Relaxed structures from a DFT study of Mg at the coincidence interface of Ru(0001) with N-terminated WC-type TaN(0001)

They can include metastable forms and reference structures, such as a clean host or a free molecule. Learned potentials proposed many of the starting structures, and made any amorphous part.

A periodic cell (MgN52Ru95Ta39), relaxed in r2SCAN with the first 42 atoms held:
187
Lattice="10.8172 0 0 -5.4086 9.368 0 -5.4086 3.1227 22.3276" pbc="T T T"
Ta 5.382 3.135 19.034
Ta -2.513 3.827 19.01
Ta 0.411 4.533 19.034
Ta 3.305 5.283 19.022
Ta -4.585 6.02 19.01
Ta -1.65 6.718 19.01
Ta 1.244 7.453 19.029
Ta -6.669 8.159 19.029
Ta -3.723 8.896 19.034
Ta -0.824 9.621 19.022
Ta -8.732 10.321 19.029
Ta -5.82 11.028 19.022
Ta -2.916 11.767 19.061
N -2.916 5.522 20.111
N -0.888 3.342 20.158
N -5.817 4.856 20.158
N -0.02 6.228 20.165
N -4.975 7.676 20.165
N -2.042 8.367 20.158
N -9.161 12.029 20.165
N 2.049 4.13 20.273
N 2.893 6.957 20.268
N 0.831 9.142 20.268
N -7.063 9.834 20.268
N -4.194 10.517 20.273
N -1.194 11.285 20.273
Ru 2.553 5.537 21.945
Ru -0.228 10.146 21.945
Ru -5.663 10.25 21.945
Ru 3.923 3.107 22.012
Ru 1.165 3.283 22.012
Ru -6.988 7.843 22.005
Ru 1.131 7.888 22.005
Ru -8.298 10.202 22.005
Ru -3.017 10.175 22.012
Ru -4.207 3.129 22.051
Ru -1.509 3.239 22.06
Ru -5.596 5.445 22.06
Ru -2.916 5.522 22.095
Ru -0.198 5.599 22.051
Ru -4.342 7.836 22.051
Ru -1.642 7.881 22.06
Ru -2.9 5.52 1.739
Ru -0.204 0.826 1.788
Ru 2.501 0.834 1.809
Ru 5.224 0.833 1.787
Ru 7.93 0.828 1.753
Ru -1.543 3.176 1.755
Ru 1.156 3.181 1.802
Ru 3.863 3.169 1.8
Ru 6.586 3.165 1.761
Ru -0.2 5.542 1.761
Ru 2.506 5.529 1.79
Ru 5.215 5.513 1.754
Ru -4.27 7.845 1.759
Ru 3.85 7.85 1.752
Ru -1.551 7.863 1.753
Ru 1.154 7.874 1.753
Ru -0.166 2.382 3.921
Ru 2.529 2.383 3.931
Ru 5.227 2.389 3.921
Ru 7.946 2.384 3.883
Ru -1.525 4.731 3.87
Ru 1.175 4.729 3.906
Ru 3.875 4.725 3.901
Ru 6.582 4.728 3.869
Ru -2.885 7.081 3.885
Ru -0.18 7.082 3.883
Ru 2.52 7.076 3.902
Ru 5.222 7.068 3.885
Ru -4.23 9.413 3.914
Ru -1.534 9.424 3.911
Ru 1.18 9.421 3.906
Ru 3.883 9.408 3.908
Ru -1.504 3.167 6.044
Ru 6.612 3.163 6.043
Ru -2.863 5.51 6.025
Ru -0.159 5.511 6.039
Ru 5.255 5.506 6.037
Ru 3.898 7.846 6.042
Ru 1.2 7.853 6.038
Ru 1.193 3.17 6.071
Ru 3.9 3.165 6.069
Ru 2.542 5.515 6.051
Ru -4.218 7.843 6.051
Ru -1.504 7.847 6.051
Ru -5.564 10.187 6.069
Ru -2.86 10.187 6.11
Ru -0.145 10.188 6.057
Ru 2.554 10.187 6.051
Ru 7.982 2.375 8.145
Ru -1.495 4.723 8.136
Ru 6.622 4.72 8.132
Ru -2.845 7.068 8.147
Ru -0.124 2.365 8.194
Ru 2.578 2.363 8.214
Ru 5.272 2.372 8.179
Ru 1.224 4.728 8.197
Ru 3.909 4.738 8.173
Ru -0.118 7.057 8.155
Ru 2.563 7.066 8.199
Ru 5.26 7.066 8.165
Ru -4.19 9.415 8.223
Ru -1.492 9.412 8.202
Ru 1.223 9.398 8.189
Ru 3.92 9.397 8.193
Ru 6.708 3.105 10.199
Ru -1.413 3.22 10.213
Ru 5.277 5.407 10.212
Ru -2.865 5.503 10.181
Ru -0.153 5.572 10.212
Ru -1.545 7.792 10.232
Ru 4.025 3.119 10.252
Ru 1.256 3.235 10.275
Ru 2.593 5.461 10.33
Ru -4.28 7.756 10.252
Ru 3.942 7.802 10.286
Ru 1.174 7.867 10.298
Ru -0.046 10.172 10.291
Ru 2.647 10.215 10.261
Ru -5.551 10.265 10.343
Mg -2.767 10.146 10.638
N 2.85 6.966 11.949
N 4.07 1.936 11.993
N 1.997 4.119 12.03
N 0.766 9.14 12.002
N -7.123 9.869 12.019
N -4.263 10.574 12.028
N 6.976 2.695 12.128
N -0.931 3.36 12.139
N 4.961 4.85 12.11
N -0.06 6.215 12.104
N -5.02 7.703 12.103
N -2.147 8.436 12.056
N -2.95 5.545 12.155
Ta 2.429 2.427 13.248
Ta 3.265 5.301 13.244
Ta 1.199 7.462 13.239
Ta -6.721 8.176 13.24
Ta -0.878 9.625 13.244
Ta 2.022 10.331 13.236
Ta 5.314 3.131 13.255
Ta -2.563 3.851 13.255
Ta 0.365 4.559 13.265
Ta -4.628 6.032 13.261
Ta -1.698 6.763 13.252
Ta -3.804 8.908 13.272
Ta -5.871 11.041 13.266
N -3.795 2.648 14.738
N 2.034 4.09 14.732
N 4.939 4.815 14.736
N -2.946 5.537 14.748
N -0.032 6.258 14.734
N 2.868 6.973 14.708
N -5.036 7.696 14.739
N -2.107 8.427 14.734
N 0.798 9.139 14.714
N -7.115 9.845 14.72
N -4.2 10.577 14.74
N -1.299 11.303 14.727
N -0.873 3.356 14.75
Ta 2.465 2.408 16.148
Ta 5.371 3.129 16.14
Ta -2.529 3.845 16.137
Ta 0.385 4.565 16.144
Ta 3.293 5.289 16.137
Ta -4.61 6.013 16.137
Ta -1.689 6.735 16.134
Ta 1.219 7.453 16.134
Ta -6.689 8.171 16.136
Ta -3.771 8.895 16.143
Ta -0.859 9.618 16.134
Ta 2.049 10.334 16.135
Ta -5.854 11.049 16.145
N -3.768 2.64 17.538
N -0.851 3.348 17.537
N 4.955 4.812 17.534
N -2.933 5.528 17.519
N -0.015 6.25 17.537
N -5.016 7.692 17.538
N -2.085 8.421 17.534
N 2.054 4.077 17.561
N 2.883 6.968 17.555
N 0.818 9.138 17.554
N -7.09 9.84 17.557
N -4.168 10.569 17.563
N -1.273 11.3 17.56

A periodic cell (MgN52Ru95Ta39), relaxed in r2SCAN with the first 42 atoms held:
187
Lattice="10.8172 0 0 -5.4086 9.368 0 -5.4086 3.1227 22.3276" pbc="T T T"
Ta 5.382 3.135 19.034
Ta -2.513 3.827 19.01
Ta 0.411 4.533 19.034
Ta 3.305 5.283 19.022
Ta -4.585 6.02 19.01
Ta -1.65 6.718 19.01
Ta 1.244 7.453 19.029
Ta -6.669 8.159 19.029
Ta -3.723 8.896 19.034
Ta -0.824 9.621 19.022
Ta -8.732 10.321 19.029
Ta -5.82 11.028 19.022
Ta -2.916 11.767 19.061
N -2.916 5.522 20.111
N -0.888 3.342 20.158
N -5.817 4.856 20.158
N -0.02 6.228 20.165
N -4.975 7.676 20.165
N -2.042 8.367 20.158
N -9.161 12.029 20.165
N 2.049 4.13 20.273
N 2.893 6.957 20.268
N 0.831 9.142 20.268
N -7.063 9.834 20.268
N -4.194 10.517 20.273
N -1.194 11.285 20.273
Ru 2.553 5.537 21.945
Ru -0.228 10.146 21.945
Ru -5.663 10.25 21.945
Ru 3.923 3.107 22.012
Ru 1.165 3.283 22.012
Ru -6.988 7.843 22.005
Ru 1.131 7.888 22.005
Ru -8.298 10.202 22.005
Ru -3.017 10.175 22.012
Ru -4.207 3.129 22.051
Ru -1.509 3.239 22.06
Ru -5.596 5.445 22.06
Ru -2.916 5.522 22.095
Ru -0.198 5.599 22.051
Ru -4.342 7.836 22.051
Ru -1.642 7.881 22.06
Ru -2.928 5.526 1.734
Ru -0.234 0.835 1.789
Ru 2.473 0.843 1.802
Ru 5.196 0.839 1.787
Ru 7.901 0.836 1.765
Ru -1.571 3.184 1.752
Ru 1.131 3.189 1.802
Ru 3.837 3.178 1.803
Ru 6.559 3.173 1.761
Ru -0.226 5.549 1.76
Ru 2.477 5.538 1.792
Ru 5.183 5.522 1.753
Ru -4.301 7.852 1.756
Ru -1.579 7.869 1.751
Ru 1.127 7.883 1.75
Ru 3.819 7.859 1.751
Ru -0.234 2.404 3.914
Ru 2.464 2.408 3.93
Ru 5.171 2.407 3.919
Ru 7.884 2.402 3.888
Ru 1.113 4.748 3.908
Ru 3.811 4.742 3.909
Ru 6.519 4.743 3.866
Ru -1.586 4.75 3.867
Ru -2.947 7.094 3.862
Ru -0.238 7.099 3.882
Ru 2.458 7.096 3.921
Ru 5.161 7.084 3.879
Ru -4.295 9.434 3.901
Ru -1.594 9.44 3.9
Ru 1.118 9.44 3.911
Ru 3.819 9.427 3.912
Ru 5.149 0.852 6.05
Ru -1.607 3.194 6.041
Ru 6.507 3.194 6.045
Ru -2.958 5.537 6.014
Ru -0.257 5.542 6.04
Ru 5.153 5.535 6.038
Ru -4.322 7.871 6.034
Ru -1.613 7.877 6.031
Ru 3.795 7.874 6.047
Ru -0.263 0.848 6.059
Ru 7.857 0.85 6.072
Ru 1.087 3.198 6.074
Ru 3.808 3.188 6.073
Ru 2.447 5.547 6.072
Ru 1.097 7.878 6.051
Ru -2.97 10.214 6.06
Ru -1.625 4.763 8.134
Ru 6.493 4.761 8.138
Ru -2.979 7.098 8.129
Ru -0.289 2.402 8.204
Ru 2.427 2.412 8.19
Ru 5.162 2.395 8.213
Ru 7.833 2.411 8.162
Ru 1.091 4.769 8.187
Ru 3.781 4.759 8.185
Ru -0.265 7.101 8.154
Ru 2.432 7.118 8.22
Ru 5.131 7.101 8.154
Ru -4.343 9.443 8.187
Ru -1.621 9.442 8.17
Ru 1.087 9.43 8.164
Ru 3.779 9.451 8.182
Ru 3.793 3.131 10.211
Ru 1.111 3.265 10.225
Ru -2.963 5.54 10.179
Ru 5.152 5.453 10.209
Ru -0.268 5.619 10.206
Ru -4.392 7.836 10.211
Ru -1.709 7.917 10.206
Ru -3.083 10.23 10.23
Ru 6.479 3.208 10.277
Ru -1.526 3.317 10.262
Ru 2.472 5.505 10.328
Ru 3.812 7.795 10.315
Ru 1.015 7.864 10.299
Ru -5.666 10.264 10.341
Ru -0.421 10.215 10.36
Mg 2.378 10.237 10.498
N 4.226 1.898 12.023
N 2.087 4.095 12.011
N 2.956 6.939 12.004
N 0.899 9.162 11.953
N -7.012 9.828 12.009
N -4.121 10.522 12.036
N 7.117 2.551 12.058
N -0.832 3.357 12.118
N 5.042 4.845 12.117
N 0.017 6.193 12.103
N -4.913 7.683 12.123
N -2.013 8.358 12.129
N -2.881 5.51 12.153
Ta 2.535 2.393 13.224
Ta 5.442 3.116 13.24
Ta 3.345 5.268 13.246
Ta 1.281 7.446 13.237
Ta -6.627 8.157 13.248
Ta -2.488 3.805 13.251
Ta 0.453 4.533 13.263
Ta -4.545 6.001 13.268
Ta -1.614 6.708 13.261
Ta -3.694 8.89 13.264
Ta -0.777 9.6 13.251
Ta 2.128 10.298 13.291
Ta -5.788 11.021 13.258
N -3.726 2.63 14.738
N -0.809 3.335 14.74
N 2.101 4.065 14.727
N 5.004 4.799 14.741
N 0.028 6.232 14.737
N 2.926 6.953 14.713
N -4.972 7.683 14.745
N -2.043 8.405 14.747
N 0.856 9.113 14.722
N -7.036 9.829 14.73
N -4.126 10.559 14.731
N -1.224 11.288 14.718
N -2.892 5.51 14.753
Ta 2.514 2.393 16.142
Ta 5.419 3.116 16.138
Ta -2.481 3.83 16.136
Ta 0.433 4.548 16.141
Ta 3.338 5.274 16.136
Ta -4.565 5.999 16.139
Ta -1.644 6.717 16.138
Ta 1.264 7.436 16.137
Ta -6.641 8.156 16.141
Ta -3.722 8.883 16.144
Ta -0.813 9.604 16.14
Ta 2.097 10.318 16.145
Ta -5.804 11.036 16.143
N -3.739 2.632 17.539
N -0.82 3.338 17.536
N 4.983 4.802 17.535
N -2.903 5.516 17.521
N 0.014 6.238 17.539
N -4.987 7.684 17.54
N -2.056 8.412 17.536
N 2.082 4.067 17.559
N 2.91 6.958 17.557
N 0.845 9.127 17.558
N -7.059 9.832 17.559
N -4.14 10.562 17.562
N -1.244 11.294 17.559

A periodic cell (MgN52Ru95Ta39), relaxed in r2SCAN with the first 42 atoms held:
187
Lattice="10.8172 0 0 -5.4086 9.368 0 -5.4086 3.1227 22.3276" pbc="T T T"
Ta 5.382 3.135 19.034
Ta -2.513 3.827 19.01
Ta 0.411 4.533 19.034
Ta 3.305 5.283 19.022
Ta -4.585 6.02 19.01
Ta -1.65 6.718 19.01
Ta 1.244 7.453 19.029
Ta -6.669 8.159 19.029
Ta -3.723 8.896 19.034
Ta -0.824 9.621 19.022
Ta -8.732 10.321 19.029
Ta -5.82 11.028 19.022
Ta -2.916 11.767 19.061
N -2.916 5.522 20.111
N -0.888 3.342 20.158
N -5.817 4.856 20.158
N -0.02 6.228 20.165
N -4.975 7.676 20.165
N -2.042 8.367 20.158
N -9.161 12.029 20.165
N 2.049 4.13 20.273
N 2.893 6.957 20.268
N 0.831 9.142 20.268
N -7.063 9.834 20.268
N -4.194 10.517 20.273
N -1.194 11.285 20.273
Ru 2.553 5.537 21.945
Ru -0.228 10.146 21.945
Ru -5.663 10.25 21.945
Ru 3.923 3.107 22.012
Ru 1.165 3.283 22.012
Ru -6.988 7.843 22.005
Ru 1.131 7.888 22.005
Ru -8.298 10.202 22.005
Ru -3.017 10.175 22.012
Ru -4.207 3.129 22.051
Ru -1.509 3.239 22.06
Ru -5.596 5.445 22.06
Ru -2.916 5.522 22.095
Ru -0.198 5.599 22.051
Ru -4.342 7.836 22.051
Ru -1.642 7.881 22.06
Ru -2.916 5.521 1.736
Ru 3.835 7.852 1.75
Ru -0.22 0.83 1.798
Ru 2.486 0.837 1.8
Ru 5.209 0.834 1.79
Ru 7.915 0.831 1.753
Ru -1.56 3.179 1.752
Ru 1.144 3.184 1.799
Ru 3.848 3.171 1.802
Ru 6.574 3.166 1.762
Ru -0.215 5.545 1.758
Ru 2.492 5.531 1.789
Ru 5.198 5.517 1.755
Ru -4.289 7.847 1.757
Ru -1.567 7.864 1.751
Ru 1.139 7.877 1.75
Ru -0.203 2.392 3.904
Ru 2.492 2.393 3.937
Ru 5.197 2.396 3.907
Ru 7.916 2.388 3.899
Ru -1.56 4.739 3.864
Ru 1.142 4.736 3.905
Ru 3.839 4.729 3.905
Ru 6.552 4.732 3.868
Ru -2.919 7.082 3.864
Ru -0.21 7.091 3.877
Ru 2.486 7.081 3.903
Ru 5.191 7.074 3.891
Ru -4.269 9.421 3.908
Ru -1.564 9.431 3.9
Ru 1.146 9.428 3.903
Ru 3.851 9.412 3.913
Ru -1.565 3.175 6.039
Ru 6.561 3.17 6.049
Ru -2.917 5.515 6.016
Ru -0.213 5.526 6.036
Ru 5.199 5.516 6.04
Ru -4.272 7.852 6.042
Ru -1.565 7.859 6.029
Ru 1.143 7.864 6.039
Ru 3.839 7.853 6.045
Ru 2.492 10.198 6.047
Ru 1.143 3.18 6.06
Ru 3.845 3.168 6.072
Ru 2.49 5.525 6.055
Ru -5.623 10.195 6.087
Ru -2.914 10.201 6.064
Ru -0.201 10.199 6.06
Ru -1.568 4.746 8.128
Ru 6.549 4.732 8.136
Ru -2.914 7.072 8.124
Ru -0.215 2.394 8.166
Ru 2.467 2.382 8.224
Ru 5.201 2.384 8.186
Ru 7.915 2.371 8.185
Ru 1.138 4.743 8.188
Ru 3.837 4.735 8.17
Ru -0.206 7.088 8.155
Ru 2.485 7.084 8.191
Ru 5.189 7.076 8.154
Ru -4.28 9.422 8.184
Ru -1.555 9.422 8.181
Ru 1.143 9.423 8.199
Ru 3.846 9.412 8.191
Ru 3.877 3.105 10.222
Ru 6.621 3.141 10.222
Ru -1.526 3.269 10.229
Ru 5.192 5.417 10.214
Ru -2.92 5.52 10.172
Ru -0.221 5.605 10.213
Ru -4.335 7.765 10.214
Ru -1.66 7.893 10.209
Ru 1.208 3.309 10.289
Ru 2.509 5.498 10.259
Ru 3.833 7.737 10.291
Ru 1.094 7.872 10.288
Ru -2.961 10.208 10.293
Ru -0.277 10.203 10.317
Ru 2.497 10.24 10.344
Mg -5.641 10.184 10.513
N 4.19 1.922 12.016
N 2.056 4.084 12.041
N 2.923 6.959 12.007
N 0.832 9.127 11.977
N -7.103 9.876 12.028
N -4.189 10.597 12.021
N 7.04 2.658 12.11
N -0.858 3.303 12.107
N 5 4.861 12.122
N -0.013 6.193 12.11
N -4.965 7.731 12.101
N -2.052 8.376 12.11
N -2.915 5.524 12.153
Ta 2.499 2.395 13.244
Ta 1.249 7.448 13.237
Ta -6.674 8.174 13.245
Ta -3.727 8.917 13.249
Ta -0.821 9.614 13.249
Ta 5.387 3.135 13.254
Ta -2.506 3.83 13.256
Ta 0.413 4.534 13.258
Ta 3.309 5.289 13.254
Ta -4.58 6.03 13.254
Ta -1.649 6.719 13.26
Ta 2.08 10.319 13.254
Ta -5.831 11.034 13.298
N -3.751 2.641 14.738
N -0.836 3.35 14.748
N 2.074 4.073 14.732
N 4.977 4.814 14.742
N 0.002 6.241 14.739
N 2.903 6.966 14.717
N -4.994 7.695 14.736
N -2.067 8.415 14.74
N 0.832 9.125 14.716
N -7.082 9.836 14.734
N -4.146 10.566 14.739
N -1.25 11.294 14.73
N -2.916 5.525 14.75
Ta 2.496 2.4 16.149
Ta 5.401 3.125 16.14
Ta -2.501 3.838 16.137
Ta 0.414 4.556 16.143
Ta 3.319 5.282 16.139
Ta -4.583 6.009 16.135
Ta -1.663 6.725 16.136
Ta 1.245 7.444 16.136
Ta -6.662 8.163 16.139
Ta -3.74 8.889 16.141
Ta -0.831 9.611 16.138
Ta 2.076 10.326 16.142
Ta -5.824 11.042 16.148
N -3.751 2.637 17.539
N -0.833 3.343 17.538
N 4.972 4.809 17.535
N -2.916 5.523 17.52
N 0.002 6.243 17.538
N -4.998 7.689 17.538
N -2.069 8.417 17.535
N 2.071 4.072 17.562
N 2.899 6.964 17.557
N 0.834 9.133 17.557
N -7.073 9.836 17.559
N -4.151 10.565 17.563
N -1.255 11.297 17.561

A periodic cell (MgN52Ru95Ta39), relaxed in r2SCAN with the first 42 atoms held:
187
Lattice="10.8172 0 0 -5.4086 9.368 0 -5.4086 3.1227 22.3276" pbc="T T T"
Ta 5.382 3.135 19.034
Ta -2.513 3.827 19.01
Ta 0.411 4.533 19.034
Ta 3.305 5.283 19.022
Ta -4.585 6.02 19.01
Ta -1.65 6.718 19.01
Ta 1.244 7.453 19.029
Ta -6.669 8.159 19.029
Ta -3.723 8.896 19.034
Ta -0.824 9.621 19.022
Ta -8.732 10.321 19.029
Ta -5.82 11.028 19.022
Ta -2.916 11.767 19.061
N -2.916 5.522 20.111
N -0.888 3.342 20.158
N -5.817 4.856 20.158
N -0.02 6.228 20.165
N -4.975 7.676 20.165
N -2.042 8.367 20.158
N -9.161 12.029 20.165
N 2.049 4.13 20.273
N 2.893 6.957 20.268
N 0.831 9.142 20.268
N -7.063 9.834 20.268
N -4.194 10.517 20.273
N -1.194 11.285 20.273
Ru 2.553 5.537 21.945
Ru -0.228 10.146 21.945
Ru -5.663 10.25 21.945
Ru 3.923 3.107 22.012
Ru 1.165 3.283 22.012
Ru -6.988 7.843 22.005
Ru 1.131 7.888 22.005
Ru -8.298 10.202 22.005
Ru -3.017 10.175 22.012
Ru -4.207 3.129 22.051
Ru -1.509 3.239 22.06
Ru -5.596 5.445 22.06
Ru -2.916 5.522 22.095
Ru -0.198 5.599 22.051
Ru -4.342 7.836 22.051
Ru -1.642 7.881 22.06
Ru -2.93 5.534 1.735
Ru -0.236 0.845 1.788
Ru 5.196 0.848 1.788
Ru 7.897 0.848 1.754
Ru 2.471 0.851 1.8
Ru -1.576 3.198 1.754
Ru 1.129 3.201 1.801
Ru 3.832 3.189 1.799
Ru 6.552 3.185 1.773
Ru 2.476 5.547 1.791
Ru 5.18 5.532 1.752
Ru -0.23 5.561 1.76
Ru -4.304 7.861 1.757
Ru -1.582 7.88 1.753
Ru 1.124 7.896 1.754
Ru 3.815 7.87 1.755
Ru -0.239 2.427 3.9
Ru 2.457 2.433 3.927
Ru 5.163 2.434 3.913
Ru 7.876 2.428 3.893
Ru -1.596 4.771 3.878
Ru 1.107 4.771 3.906
Ru 3.806 4.764 3.922
Ru 6.512 4.765 3.876
Ru -2.953 7.116 3.866
Ru -0.244 7.125 3.886
Ru 2.45 7.116 3.915
Ru 5.151 7.109 3.88
Ru 3.811 9.45 3.904
Ru -4.302 9.456 3.9
Ru -1.598 9.462 3.899
Ru 1.112 9.468 3.928
Ru -0.282 0.884 6.046
Ru -1.621 3.231 6.04
Ru -2.966 5.573 6.018
Ru -0.273 5.578 6.041
Ru 5.134 5.581 6.04
Ru -4.332 7.908 6.031
Ru -1.622 7.913 6.031
Ru 2.427 0.883 6.06
Ru 5.148 0.884 6.059
Ru 7.844 0.892 6.056
Ru 1.076 3.235 6.065
Ru 3.788 3.231 6.065
Ru 6.493 3.233 6.086
Ru 2.441 5.579 6.072
Ru 1.085 7.925 6.063
Ru 3.775 7.927 6.052
Ru -1.639 4.801 8.144
Ru 6.471 4.815 8.143
Ru -2.991 7.149 8.116
Ru -0.282 7.15 8.146
Ru 5.109 7.171 8.141
Ru -0.298 2.447 8.181
Ru 5.117 2.447 8.184
Ru 2.407 2.455 8.191
Ru 7.817 2.457 8.182
Ru 1.073 4.82 8.174
Ru 3.778 4.799 8.211
Ru 2.424 7.144 8.198
Ru -4.359 9.485 8.176
Ru -1.637 9.487 8.164
Ru 1.078 9.52 8.227
Ru 3.738 9.502 8.232
Ru 1.067 3.324 10.195
Ru -2.939 5.619 10.182
Ru -0.274 5.679 10.206
Ru -4.401 7.868 10.199
Ru -1.723 7.96 10.19
Ru -3.104 10.266 10.23
Ru 3.677 3.184 10.27
Ru -1.516 3.311 10.258
Ru 2.459 5.54 10.332
Ru 5.116 5.577 10.254
Ru 3.763 7.879 10.286
Ru 1.011 7.962 10.257
Ru -0.402 10.194 10.348
Ru -5.699 10.294 10.311
Mg 6.43 3.315 10.415
Ru 2.362 10.335 10.455
N 4.288 1.901 12.002
N 2.11 4.065 11.995
N 2.948 6.911 11.997
N 0.884 9.099 11.991
N -7.011 9.811 11.983
N -4.101 10.507 12.042
N 7.153 2.497 12.079
N -0.82 3.314 12.118
N 5.091 4.717 12.075
N -2.88 5.46 12.145
N 0.018 6.142 12.121
N -4.897 7.657 12.115
N -2.001 8.32 12.134
Ta 2.566 2.366 13.218
Ta 3.375 5.242 13.237
Ta 1.291 7.401 13.232
Ta -6.617 8.119 13.236
Ta -0.775 9.58 13.247
Ta 5.468 3.067 13.287
Ta -2.462 3.767 13.255
Ta 0.47 4.495 13.268
Ta -4.549 5.967 13.254
Ta -1.615 6.67 13.258
Ta -3.683 8.862 13.259
Ta 2.139 10.261 13.286
Ta -5.767 10.993 13.252
N -3.704 2.595 14.748
N -0.796 3.313 14.741
N 2.12 4.045 14.72
N 5.014 4.781 14.737
N -2.885 5.49 14.748
N 0.036 6.207 14.738
N 2.939 6.932 14.71
N -4.967 7.662 14.738
N -2.038 8.382 14.746
N 0.866 9.093 14.722
N -7.03 9.805 14.724
N -4.113 10.537 14.73
N -1.215 11.262 14.727
Ta 2.522 2.377 16.142
Ta 5.428 3.1 16.145
Ta -2.472 3.813 16.138
Ta 0.442 4.532 16.142
Ta 3.348 5.259 16.133
Ta -4.558 5.984 16.134
Ta -1.638 6.7 16.136
Ta 1.27 7.419 16.134
Ta -6.634 8.139 16.136
Ta -3.716 8.866 16.142
Ta -0.807 9.586 16.139
Ta -5.795 11.019 16.141
Ta 2.106 10.299 16.151
N -3.733 2.622 17.541
N -0.815 3.327 17.536
N 4.988 4.794 17.534
N -2.899 5.507 17.519
N 0.018 6.228 17.539
N -4.982 7.673 17.537
N -2.052 8.401 17.535
N 2.088 4.058 17.559
N 2.914 6.949 17.554
N 0.848 9.116 17.558
N -7.053 9.822 17.559
N -4.135 10.553 17.561
N -1.24 11.284 17.56
